Computed values

Eu2(SO4)3 (space group C2), U: 5, valence: 3
functional: r²SCAN+U, with Eu³⁺ and U = 5 eV
uppermost filled 4f level position calculated with r2SCAN + Hubbard U: -4.1 eV
position of the lowest unoccupied 4f level (r2SCAN+U): 1.7 eV

KCo2F6 (space group F-43m)
functional: HSE06
theoretical energy band gap: 2.2 eV

cubic Th$_{3}$Pt$_{3}$Sb$_{4}$ (space group I$\bar{4}$3d, cubic)
functional: PET-MAD, harmonic, on a structure that the potential relaxed and DFT didn't
MLIP-predicted lowest ω$_{opt}$(Γ) (< 0 if imaginary): 63 cm⁻¹
highest Γ-point phonon frequency without LO-TO splitting (machine-learning potential): 171 cm⁻¹
lowest phonon frequency at cell-doubling wavevectors from a machine-learning potential (negative if imaginary): 47 cm⁻¹
largest imaginary phonon frequency from a machine-learning potential (given as negative, 0 if none): 0 cm⁻¹
MLIP maximum phonon frequency: 171 cm⁻¹
first moment of the normalised phonon DOS from a machine-learned potential: 110 cm⁻¹

monoclinic Be(BF$_{4}$)$_{2}$ (space group Cc, monoclinic)
functional: r2SCAN
r2SCAN electronic dielectric constant: 1.70